Computed values

compound; space group; method; remark; E_mix (ref. Ni₅Cu₆ and Ni₅Co₆, both C2/m) [meV/atom]
Ni5Co2Cu4; Cm; r²SCAN; doubtful: it includes the strain energy of another functional's geometry; 42.89